When a surface Co atom (bonded to 9 Co, and to W of the adsorbate; level with the adsorbate-free surface's top heavy atom) beside the adsorbed product of the step WF5* → WF4* + F* (earlier: WF6 dissociates at its bond to F) on pristine cobalt (0001) substrate (coverage 1.19 per nm²) is calculated with r2SCAN+rVV10 (remark: the product may have lower forms), the shortest Co–Co bond length is 2.42 Å, the upper end of the Co–Co bond-length range is 2.54 Å and the Co–W(ads) bond length is 2.21 Å.